With GGA-PBEsol, we obtain for NaLiFe2F6 (No. 38) (+2% axial strain in the [001] direction) a magnetic moment per atom of 0.80 μB per atom. With GFN1-xTB (tight binding), we obtain for NbW3S3Se5 (Pm) a wavenumber of the lowest-lying optical phonon at the Brillouin zone centre (negative if imaginary) of 16.71 cm^-1. Calculations on Na2FeP2O7 (No. 113) with r²SCAN yield a magnetic moment per atom of 0.00 μB per atom. Calculations on SrFe3Si2 (No. 74) with GGA-PBE yield an E_f of -0.23 eV per atom.